Calculated properties

| formula | symmetry | system | method | result |
|---|---|---|---|---|
| Co₂IrPdSi₄ | Pm | 1 + 1 superlattice | PET-OMat-S (machine-learned potential) | formation energy -0.57 eV per atom |
| PdIr | P4/mmm | 1 + 1 superlattice | PET-OMAD-S (machine-learned potential) | formation energy 0.17 eV per atom |
| Ni₃Cu₃Ir₂ | P2/c | 2 + 2 superlattice | r2SCAN+rVV10 | magnetic moment 0.37 μ_B/atom |
| BiSnSbS₄ | - | 2D form, two layers, parallel, S over Sb | DFT (PBE) | calculated minimum direct band gap 0.630 eV |